Simulation summary

LaInS2 (R-3m) / WC / elastic stiffness constant C13 35.80 GPa / elastic stiffness constant C33 71.97 GPa / elastic stiffness constant C44 27.16 GPa / Poisson's ratio ν_H in the Hill approximation 0.290 / longitudinal sound velocity v_l (polycrystalline) 4.048 km/s / transverse wave speed c_T in a polycrystalline solid 2.200 km/s
rhombohedral AsCs4PZn (R3m) / r2SCANh / ΔH_mix relative to Cs4ZnAs2 (R-3m) and Cs4ZnP2 (R-3m) 0.640 meV atom⁻¹